Calculated properties

Task: estimate the ωB97X-D3(BJ) result for gaseous ZrF2(NMe2)2⁺ (doublet, cation of: bis(dimethylamido)difluorozirconium).
Answer: lowest Hirshfeld spin population on one dimethylamido ligand 0.15 and highest Hirshfeld spin population on one dimethylamido ligand 0.89

Task: estimate the r2SCAN meta-GGA result for a Ga atom (bonded to 4 O; 3.94 Å from the defect) at an O vacancy holding one H (charge +1; as H on metal; the missing O was bonded to 1 In, 1 Ga and 2 Zn; nearest metals Ga at 1.9 Å, In at 2.3 Å, Zn at 2.6 Å, Zn at 3.1 Å and In at 3.6 Å) in InGaZnO4 (amorphous) (remark: not checked against measurements; a learned potential made the glass; includes a lasting rearrangement of the glass; without the cell's charged background, about 0.2 eV higher per unit of positive charge; with the core hole its sign may differ).
Answer: initial-state Ga 1s binding-energy shift (relative to its element's mean in the defect-free film) -0.09 eV and initial-state Ga 1s binding-energy shift (relative to the same atom without the defect) -0.14 eV

Task: estimate the HSE06 on r²SCAN geometries result for a Zn atom (bonded to 4 O at 1.91 to 2.15 Å) in amorphous indium gallium zinc oxide with an atomic ratio of In:Ga:Zn = 1:3:6 (defect-free, quenched sample 2) (remark: such values missed their lab check; a learned potential made the glass).
Answer: quadrupole coupling C_Q of ⁶⁷Zn 48.8 MHz

Q: What does r²SCAN-D4//PBE0-D3(BJ) give for the gas-phase reaction SiI4 + NH3 → SiI3(NH2) + HI?
A: The reaction enthalpy at 298 K is 9.7 kJ/mol.

Task: estimate the rev-vdW-DF2 result for the reaction Rh(C2H4)2(Cp)* + O* → Rh(C2H4)2* + cyclo[CH(O)CHCHCHCH]* on Rh(211) (remark: this method missed its lab check; the barrier may be far too high, as the path may not begin at the reactant's lowest pose; only an estimate, as no saddle converged).
Answer: activation barrier from the separately adsorbed reactants 0.79 eV

Task: estimate the ωB97M(2)//PBE0-D3(BJ) result for the gas-phase reaction Sn(OMe)4 + H2S → Sn(OMe)3(SH) + MeOH (remark: not checked against measurements).
Answer: reaction enthalpy at 298 K -38.0 kJ/mol

Q: What does r²SCAN+rVV10 give for tetragonal P42/nmc HfO2 with Sr substituting 6.25% of the cation sites and charge-compensating vacancies on 3.12% of the O sites (clamped to the polar phase's (111) plane at +2% biaxial strain, in its own lowest orientation, one quasi-random Hf30Sr2O62 cell) (remark: this method missed its lab check; the tetragonal cell is distorted, and is tetragonal only on average)?
A: The mean static permittivity (at fixed strain) is 28.1, the static permittivity normal to the film (at fixed strain, with its fourfold axis at about 55° to the film's normal) is 22.7, the lowest principal static permittivity (at fixed strain) is 21.7, the middle principal static permittivity (at fixed strain) is 28.6 and the highest principal static permittivity (at fixed strain) is 33.9.

Task: estimate the HSE06 ΔSCF on r²SCAN+rVV10 geometries result for a C atom (in a molecule with no bond to the surface; bonded to 2 H, O and C) of intact adsorbed BuOH on amorphous SiO2 with 4.1 OH groups/nm² (coverage 0.69 per nm²) (remark: its lab check passed, but had no case like this; one small patch, and a learned potential made the glass; the surface is metastable, as it has a lower form).
Answer: core-level C 1s binding energy (from the vacuum level of the adsorbate-free surface, calibrated to one measured line) 291.98 eV

Q: What does r²SCAN+rVV10 give for one HF molecule in amorphous phase of Si4O5N2 (at one cell's bottleneck, in a ring of 6 Si, 1 N and 5 O atoms, centred 2.11 Å from the nearest atom of the undisturbed glass, closest contact H to O 1.55 Å) (remark: not checked against measurements; a learned potential made the glass; for the intact gas, which may also react with the glass)?
A: The barrier to permeation (highest point of the easiest path through the glass, relative to the free gas) is 0.45 eV, the barrier to diffusion (highest point of the easiest path through the glass, relative to the lowest site) is 1.04 eV and the zero-point correction to the barrier to permeation is 0.09 eV.

Task: estimate the RPA+rSE@PBEsol//r²SCAN+rVV10 result for RuO4 on a suspended single layer of MoS2 (coverage 0.72 per nm², intact) (remark: not checked against measurements).
Answer: adsorption energy (negative if bound) -0.34 eV

Task: estimate the r²SCAN+rVV10 result for a T-phase (P42/nmc) HfO2 (110) film with 6 layers of metal ions and vacuum on both sides (indexed on a 3.6 × 3.6 × 5.2 Å cell, with 1 NH3 taken up on each face per 26 Å² cell) (remark: not checked against measurements; the film left that phase as it relaxed, and what it became depends on the search).
Answer: mean bond length in cation layer 1 (counted from the surface, mean of both faces) 2.115 Å, mean bond length in cation layer 2 (counted from the surface, mean of both faces) 2.115 Å and mean bond length in cation layer 3 (counted from the surface, mean of both faces) 2.119 Å

Q: What does DFT-LDA give for a two-dimensional SnSe monolayer with the SnS-type lattice (at +2% strain along the armchair axis with the other axis held, uniform polarization reversal at fixed lattice) (remark: not checked against measurements)?
A: The switching barrier is 3.08 meV per 4-atom cell.

Q: What does transition-state theory on HSE06-D3(BJ)//r²SCAN+rVV10 give for the reaction O-H* + MoO2Cl2 → O-MoO2Cl* + HCl at a full inhibitor layer of 1,3-diisopropylimidazol-2-ylidene (bound by IiPr → IiPr*; 0.9 per nm²) on amorphous Al2O3 with 7.2 OH/nm² (1.11 nm² cell, gas at 10 Pa) (remark: not checked against measurements; one patch of a glass that a learned potential made; the slab has a lower form; with estimated vibrations)?
A: The log10 of the net rate per site in s⁻¹, ignoring competing reactions (250 °C) is 4.2, the log10 of the net rate per site in s⁻¹, ignoring competing reactions (400 °C) is 4.2 and the log10 of the net rate per site in s⁻¹, ignoring competing reactions (550 °C) is 4.1.

Q: What does r²SCAN with HSE06 band edges give for Pt on Ga's site in zinc-blende GaAs (F-43m) (remark: a charge may not be stable; a further charge may be stable)?
A: The lowest stable charge is -2 e.

Task: estimate the binary-encounter-Bethe (BEB) theory on Hartree-Fock orbitals with an ωB97M-V threshold result for gaseous TeBr2 (name: tellurium dibromide) (remark: not checked against measurements).
Answer: electron-impact ionization rate coefficient (Maxwellian electrons, kT = 2 eV) 6.3e-16 m³/s, electron-impact ionization rate coefficient (Maxwellian electrons, kT = 3 eV) 4.4e-15 m³/s, electron-impact ionization rate coefficient (Maxwellian electrons, kT = 5 eV) 2.5e-14 m³/s and electron-impact ionization rate coefficient (Maxwellian electrons, kT = 10 eV) 1.1e-13 m³/s

Task: estimate the r²SCAN+rVV10 result for a lone copper adatom at a close-packed step on Cu(100) whose edge has nickel in every second site (remark: this method missed its lab check on barriers; the added element's arrangement is assumed).
Answer: hopping barrier on the upper terrace 0.628 eV, hopping barrier along the step's foot 0.397 eV, barrier for descending the step by a hop, from its upper edge 0.806 eV, Ehrlich-Schwoebel barrier by a hop (descent saddle less terrace saddle) 0.094 eV, barrier for descending the step by exchange, from its upper edge 0.650 eV and Ehrlich-Schwoebel barrier by exchange (descent saddle less terrace saddle) -0.062 eV